DFT results

r2SCAN run on Zn2HgS2Te (Imm2) (remark: doubtful: it includes the strain energy of another functional's geometry) finished: E_form = -0.61 eV/atom
r2SCAN run on CaNiGe2 (Cmcm) finished: E_form = -0.57 eV/atom
r2SCAN+SOC run on Nb6MgPd3 (Amm2) finished: E_form = -0.21 eV/atom
r2SCAN run on TiNiSi2 (Cmcm) finished: E_form = -0.57 eV/atom
PBEsol run on Hf2ZrGeS8 (Cmmm) finished: E_form = -1.10 eV/atom
vdW-DF2 run on Pb2AlNbO6 (Fm-3m) finished: E_form = -2.49 eV/atom
r2SCAN+rVV10 run on Mo3VS2Se6 (P3m1) (remark: doubtful: it includes the strain energy of another functional's geometry) finished: E_form = -0.64 eV/atom
PBEsol run on Cs2TeO4 (I4/mmm) finished: E_form = -1.42 eV/atom
PET-OMat-S (machine-learned potential) run on full-Heusler ZrNi2Sn finished: E_form = -0.52 eV/atom
PET-OMat-S (machine-learned potential) run on Ti5Pd2 (I4/mmm) finished: E_form = -0.27 eV/atom
r2SCAN run on Fe7Si2O12 (C2/c) finished: E_form = -1.88 eV/atom
PET-OMat-S (machine-learned potential) run on TiCr2Ga5 (I4/mmm) (remark: not the ground state) finished: E_form = -0.10 eV/atom
BEEF-vdW run on LaOs2In2B (P4/mmm) finished: E_form = -0.16 eV/atom
r2SCAN run on Ga3Te2Se2 (C2/m) finished: E_form = -0.34 eV/atom
PBEsol run on Cd4SSe3 (Pmm2) finished: E_form = -0.58 eV/atom
HSE06 run on LaLu5IrSe2 (Amm2) (remark: doubtful: it includes the strain energy of another functional's geometry) finished: E_form = -0.91 eV/atom
RPA@r2SCAN run on BaHSeBr (P63mc) finished: E_form = -1.55 eV/atom
RPA@r2SCAN run on ZrN (P63/mmc) finished: E_form = -1.72 eV/atom; vs experimental value: ZrN (rock-salt, Fm-3m): formation enthalpy -88 kcal/mol (298 K)
BLYP run on tetragonal scheelite LuNbO4 (remark: doubtful: it includes the strain energy of another functional's geometry) finished: E_form = -3.29 eV/atom
MACE-MPA-0 (machine-learned potential) run on Co4PdCu (Cm) finished: E_form = 0.11 eV/atom
PBEsol run on CdWN2 (P63/mmc) finished: E_form = -0.18 eV/atom
r2SCAN+rVV10 run on HfZrV2S4Se4 (C2/m) (remark: doubtful: it includes the strain energy of another functional's geometry) finished: E_form = -1.24 eV/atom
RPA@r2SCAN run on V2Pd3 (I4/mmm) finished: E_form = -0.27 eV/atom
RPA@PBEsol run on MoMn3B4 (Pm) (remark: doubtful: it includes the strain energy of another functional's geometry) finished: E_form = -0.43 eV/atom